When the reaction Si-Si + NH3 → Si-NH2 + H-Si of one molecule with one Si-Si bond in amorphous Si40C44H60 (SiC:H, [H] = 42 at.%) (single representative site, bond length 2.21 Å, nearest neighbors 1 H, 2 C and 1 Si for the attacked Si and 3 C and 1 Si for the leaving Si, whose other bonds lie at 88°, 100° and 115° to the breaking bond) is calculated with r2SCAN+rVV10 (remark: the glass is a bond-switching model), the ZPE correction to the energy of the unreacted molecule next to the bond (relative to the free gas and bare glass) is 0.07 eV. We ran r2SCAN+rVV10 on the reaction Si-H + HBr → Si-Br + H2 of one molecule with one Si-H bond in hydrogenated amorphous silicon carbonitride (SiCN:H) with 39% H (modelled as Si36N22C28H54) (at one 1.5 Å bond picked for a low transition state, with the attacked Si bonded to 1 H, 2 N and 1 C, and the leaving H to 1 Si) (remark: the glass is a bond-switching model) and found that its ZPE correction to the energy of the unreacted molecule next to the bond (relative to the free gas and bare glass) is 0.03 eV, its zero-point correction to E_TS, with the free gas and the empty glass as reference is 0.01 eV and its ZPE correction to the reaction energy (relative to the free gas and the empty glass, by-product removed to the gas phase) is -0.10 eV.